[GGA-PBEsol] (110) Pt₄Mo surface (I4/mmm, tetragonal), thickness t = 5.8 Å: density of states within about 0.2 eV of the Fermi level = 1.325 states/eV per atom
[GGA-PBEsol] (110) V₃Se₄ surface (C2/m, monoclinic), thickness t = 6.4 Å (remark: not the ground state): density of states within about 0.2 eV of the Fermi level = 0.710 states/eV per atom, spin polarisation near the Fermi level = 44.16 %, largest spin moment on one atom = 1.794 μB
[GGA-PBEsol] (0001) Sn₆CaSr surface (R3̄m, rhombohedral), thickness t = 10.9 Å: density of states within about 0.2 eV of the Fermi level = 0.466 states/eV per atom
[GGA-PBEsol] FeIrB, (100) film, about 8 Å thick (on the ordered crystal's own axes), with Ru for the outermost Fe: density of states within about 0.2 eV of the Fermi level = 0.700 states/eV per atom, spin polarisation near the Fermi level = -16.67 %, largest spin moment on one atom = 2.444 μB